First-principles data

r2SCAN predicts that FrY3F10 (francium yttrium fluoride) (space group Fm-3m) (temperature: 300 K) has a median free path (heat carriers) of 26 nm, a median speed (heat carriers) of 2.1 km/s and a median lifetime (heat carriers) of 14 ps.